compound, space group, system, method, result
Sr9Ag2Cd4O14, No. 12, -, DD-r²SCANH with spin-orbit coupling, DD-r²SCANH E_g(min. direct) − E_g(fundamental) 0.10 eV
ordered AgGa0.5Al0.5S2, No. 82, -, the RPA on formation and cohesion (on r²SCAN's orbitals), RPA-calculated E_form -0.80 eV/atom; RPA atomization energy per atom 3.59 eV/atom
Li2HgSnTe4, No. 121, (101)-oriented surface, DFT (r2SCAN), ionization potential (IP) 5.36 eV
CaNi2GeSb, I4mm, -, "r²SCAN+DMFT at 600 K with a fixed double counting, paramagnetic", paramagnetic DMFT band gap 0.0 eV; DMFT mass renormalization 1.24; DMFT Sommerfeld coefficient C_el/T per formula unit 8.2 mJ/(mol K²); maximum root-mean-square z component of the instantaneous local moment in DMFT 0.95 μ_B; largest long-lived local moment along one axis in paramagnetic DMFT 0.07 μ_B
HoVB4, No. 55, (041)-oriented surface, DFT (r2SCAN), surface energy 2.59 J/m2
G-phase Ta6Fe16Si7, -, -, DFT (r2SCAN), bulk modulus B 193 GPa
GdMgSn, No. 139, (114)-oriented surface, DFT (r2SCAN), electron work function 3.73 eV
CuMn2(PO4)2, No. 14, -, r²SCAN+U, total magnetic moment per atom 0.00 μB/atom